Calculated properties

Formula; Space group; System; Functional; Remark; Result
isolated Hg⁰–Hg⁰ atom pair; -; lowest electronic state found, head-on collision, by centre-of-mass energy; scalar-relativistic r2SCAN; not checked against measurements; "minimum internuclear distance at a collision energy of 1000 eV 0.804 Å; minimum internuclear distance at a collision energy of 3000 eV 0.603 Å"
adsorbate-free Ru(0001); -; "surface Ru atom (bonded to 9 Ru, and to Zn of the adsorbate; level with the adsorbate-free surface's top heavy atom; one of 3 alike) beside the adsorbed product of the step ZnEt2 → ZnEt* + Et*, coverage 0.99 per nm²"; PBEsol ΔSCF on r2SCAN+rVV10 geometries; "its lab check passed, but had no case like this; the product may have lower forms"; "Ru 3d5/2 binding energy (referenced to the Fermi level, calibrated to one measured line) 279.64 eV; ruthenium 3d5/2 core-electron binding energy shift (ΔCEBE) from the same level in the substrate -0.36 eV"
CH3F adsorbed on Mo(321); -; -; rev-vdW-DF2; -; "change in zero-point energy upon adsorption 0.03 eV; Bader net charge Q_ads -0.05 e; ΔΦ upon adsorption (1 adsorbate per 1.11 nm²) -0.51 eV; wavenumber of the stiffest harmonic adsorbate mode 3078 cm⁻¹"
gaseous ZrCp(NH2)3; -; name: triamido(cyclopentadienyl)zirconium; ωB97M-V without VV10//ωB97X-D3(BJ); not checked against measurements; mean static electronic polarizability volume α′ 18.1 Å^3
amorphous SiO2 surface with an OH density of 4.1 nm⁻²; -; "reaction Ru(chd)(CO)3 → Ru(chd)(CO)2* + CO (Ru(chd)(CO)3 = tricarbonyl(1,3-cyclohexadiene)ruthenium) at a full inhibitor layer of acetic acid (bound by AcOH + OH* → C2H3O2* + H2O; 3.4 per nm²), 1.45 nm² cell, gas at 10 Pa"; transition-state theory on rev-vdW-DF2//r2SCAN+rVV10; "not checked against measurements; one patch of a glass that a learned potential made; the slab has a lower form; with estimated vibrations"; "Arrhenius activation energy of the reaction from the adsorbed state at 250 °C 1.66 eV; common logarithm of the forward reaction rate coefficient (per second, from the adsorbed state) at 250 °C -2.1; log kb (base 10, backward reaction, s⁻¹) at 250 °C 11.0; kB T² d ln k_des/dT for the gaseous product at 250 °C 0.22 eV; decadic logarithm of the rate constant for release of the gaseous product from the surface in s⁻¹ at 250 °C 11.3; lg of the reactive collision probability at the surface at 250 °C -15.4"
4H-SiC; -; complex of N incorporated on the C sublattice and a Si-site vacancy, 4H polytype, charge -2, spin 1/2, on the hexagonal site of C and the quasi-cubic site of Si, about C1 symmetry, nucleus: Si with 4 C at 1.83 to 1.90 Å, 1.83 Å from the atom with the most spin, the lower in isotropic coupling's size of 2 such; DD-PBE0 on HSE06 geometries; -; N↑ − N↓ in the atom's Voronoi cell 0.010 electrons
polar orthorhombic Hf0.5Zr0.5O2 (space group 29) with a cation-site Ce fraction of 12.5%; -; stress-free, one quasi-random Hf14Zr14Ce4O64 cell, single domain, axis 1 the long one and 3 along the polarization as counted from fluorite; r2SCAN; not checked against measurements; "d33 -2.1 pm/V; d31 -3.6 pm/V; d32 -2.0 pm/V; d15 -3.0 pm/V; d24 7.9 pm/V; film piezoelectric modulus d33,f under substrate clamping, along c -3.89 pm/V"
c-Si; -; Cu in an interstitial position, charge +1, no free-carrier scattering; HSE06 (partly with r2SCAN force constants) + T-matrix and Boltzmann transport; the same calculation in r2SCAN missed its lab check on dopants that give free carriers; "lattice thermal conductivity at 300 K for a defect concentration of 1 × 10¹⁷ cm⁻³ 173 W/(m·K); lattice thermal conductivity at 300 K for a defect concentration of 1 × 10¹⁸ cm⁻³ 167 W/(m·K); lattice thermal conductivity (LTC) with 1 × 10^19 defects/cm^3 at T = 300 K 145 W/(m·K); κL at 300 K with 1 × 10²⁰ defects/cm³ 86.0 W/(m·K); kL (300 K, defect conc. 1e21 cm⁻³) 31.8 W/(m·K)"
SiO2 on Si0.75Ge0.25(001) strained to Si; -; "Ge atom (bonded to 4 Si at 2.37 to 2.40 Å; 2.2 Å into the Si0.75Ge0.25 from the interface) in a stack"; HSE06 ΔSCF; "atoms' shifts narrowly missed their lab check; one small model of the interface; the alloy is an ordered stand-in"; EB − ⟨EB⟩ for Ge 2p (average taken inside the Si0.75Ge0.25) -0.07 eV
wurtzite AlN with 4.17% B on the cation sublattice; -; stress-free, one quasi-random Al46B2N48 cell; HSE06; -; open-circuit longitudinal sound velocity along the c axis 11.25 km s⁻¹
amorphous hydrogenated silicon carbide (a-SiC:H) containing 42 at.% hydrogen (Si40C44H60 model); -; one HF molecule, at one cell's bottleneck, in a ring of 9 Si and 9 C atoms, centred 1.58 Å from the nearest atom of the undisturbed glass, closest contact H to H 1.51 Å; PBE0-D3(BJ) on r2SCAN+rVV10 geometries; "not checked against measurements; the glass is a bond-switching model"; "permeation activation energy EP (maximum along the most favorable pathway through the glass, measured from the free gas) 0.73 eV; Ea for diffusion (highest transition state on the easiest route through the glass vs. the most stable site) 1.11 eV"
wz-GaN:Zn,Si with 8.33% Zn and 8.33% Si as percentages of all cation sites; -; (0001) film at 0% biaxial strain, one quasi-random Ga40Zn4Si4N48 cell, single domain; r2SCAN+rVV10; not checked against measurements; "elastic stiffness coefficient c11 (Voigt notation) 360 GPa; elastic stiffness coefficient c12 (Voigt notation) 136 GPa; elastic stiffness coefficient c13 (Voigt notation) 100 GPa; elastic stiffness coefficient c33 (Voigt notation) 395 GPa; elastic stiffness coefficient c44 (Voigt notation) 95 GPa"
isolated slab with 5 metal-atom layers built from bulk P42/nmc HfO2 in the (101) orientation; -; indexed on a 3.6 × 3.6 × 5.2 Å cell, with 1 × (O replaced by 2 Cl) on each face per 45 Å² cell; LDA on r2SCAN+rVV10 geometries; not checked against measurements; "surface energy per unit area (mean of both faces, relative to the crystal and free HCl and H2O at 0 K) 0.7 J/m²; relative energy ΔE with the bulk m-phase (P21/c) and isolated HCl and H2O at 0 K as reference states 297.3 meV per cation; parent-crystal ΔE vs. bulk monoclinic (P21/c) 114.6 meV per cation; ΔE per O → 2 Cl exchange vs. the bare slab (HCl in, H2O out, negative if favorable) -2.295 eV; abs. face-to-face vacuum-level offset 0.00 eV"
gas-phase reaction AsH2Ph → AsH + C6H6; -; -; ωB97M-V//PBE0-D3(BJ); "not checked against measurements; the program warned about an electronic state; the products need a change of spin"; "enthalpy of activation, ΔH‡, at T = 298 K for one step 184.9 kJ mol⁻¹; one-step activation free energy at 298 K and 1 bar 184 kJ mol⁻¹; one-step activation free energy at 500 K and 1 bar 184 kJ mol⁻¹; one-step activation free energy at 700 K and 1 bar 184 kJ mol⁻¹"
polar orthorhombic (Pca21) Hf0.5Zr0.5O2 with Sr on 6.25% of the cation sites and compensating vacancies on 3.12% of the O sites; -; stress-free, one quasi-random Hf15Zr15Sr2O62 cell, uniform polarization reversal with oxygen crossing the cation planes, through Pbcm; r2SCAN; "the same calculation in r2SCAN+rVV10 missed its lab check; real films switch at far lower fields"; "forward intrinsic coercive field (maximum-slope estimate from the switching path) 17.6 MV/cm; Ec (intrinsic, max. path slope, backward) 17.7 MV/cm"
Cl interstitial in 1:3:2 (In:Ga:Zn) amorphous In-Ga-Zn oxide; -; mean over sites, Fermi level at the conduction band minimum, against ½Cl2; HISS; "a learned potential made the glass; not checked against measurements"; formation energy of the defect in the -1 charge state -1.41 eV
regular silicon-silicon bond close to the Si(001)/nitrided SiO2 interface; -; 1.2 Å into the Si from interface 1, at a site bonded to 1 N + 3 Si, Fermi level at the VBM of Si; HSE06; "one site in one model; not checked against measurements"; ΔEf for charge 0 relative to the neutral site as built 0.00 eV
V_Ga close to the coherent Al0.5Ga0.5N/GaN(0001) heterointerface, Al0.5Ga0.5N strained to GaN; -; 6.0 Å into the Al0.5Ga0.5N from interface 2, the N face, (000-1), of GaN against Al0.5Ga0.5N, at a site bonded to 4 N; HSE06; "one site in one model; a broken-symmetry spin state; this method missed its lab check"; disproportionation energy U_eff for 2 D^q → D^(q+1) + D^(q−1), q = 0 0.71 eV
monoclinic InGaZnO4; P2/m; F in an interstitial position, with its cations ordered, in its lowest form at each charge; r2SCAN; not checked against measurements; "ε(0/1-) − Ev 0.14 eV; pressure coefficient of the (0/-1) transition level relative to the valence band maximum -25 meV/GPa; pressure coefficient of EC − ε(0/-1) 44 meV/GPa"
ZrO2 (polar orthorhombic Pca2₁) doped with Sc on 6.25% of the cation sublattice and charge-balanced by vacancies on 1.56% of O sites; -; clamped to the polar phase's (001) plane at +2% biaxial strain, in its own lowest orientation, one quasi-random Zr30Sc2O63 cell; r2SCAN+rVV10; -; "unit-cell volume per cation site 34.63 Å^3; in-plane film stress, averaged over the two in-plane directions (tensile > 0) 5.7 GPa"
isolated neutral Be–K atom pair; -; lowest electronic state found, the interaction energy over the bare nuclei's repulsion; scalar-relativistic r2SCAN; not checked against measurements; "screening function Φ(R = 1.3 Å) 0.0120; screening function Φ(R = 1.4 Å) 0.00960; screening function Φ(R = 1.5 Å) 0.00796; screening function Φ(R = 1.6 Å) 0.00682; screening function Φ(R = 1.8 Å) 0.00505; screening function Φ(R = 2 Å) 0.00345"
OH-terminated m-ZrO2(-111) (4.5 bridging OH nm⁻²); -; intact adsorbed SiMe2(NMe2)2, coverage 0.75 per nm²; r2SCAN on r2SCAN+rVV10 geometries; a bond of the surface opens; change in vacuum level on adsorption (after minus before) -0.60 eV
inverse spinel Zn2SnO4; P4_122; Er incorporated on the Zn sublattice, on the 4c site with 4 O neighbours at a mean 1.99 Å; HSE06; -; "nearest-neighbour Er–O distance, charge state +1 2.10 Å; erbium displacement from the lattice site in the +1 charge state 0.01 Å"
removal of NH2 from gaseous AlF2(NH2) to leave AlF2; -; -; PBE0-D3(BJ)//ωB97X-D3(BJ); not checked against measurements; bond dissociation energy (BDE) at 0 K 4.40 eV